Compound, Space group, Theory, Imaginary part of the interband dielectric function at 0.5 eV, Imaginary part of the interband dielectric function at 0.75 eV, Imaginary part of the interband dielectric function at 1 eV, Imaginary part of the interband dielectric function at 1.25 eV, Imaginary part of the interband dielectric function at 1.5 eV, Imaginary part of the interband dielectric function at 2 eV
monoclinic Nb₄W₃, Cm, r2SCAN, 100, 43, 29, 23, 23, 23